[r2SCAN, at 0 K, by one route] KBiTi2O6 (I4mm): spontaneous polarisation = 120.2 μC/cm²
[r2SCAN+rVV10, at 0 K, by one route] NbSI2 (P1): spontaneous polarisation = 38.8 μC/cm²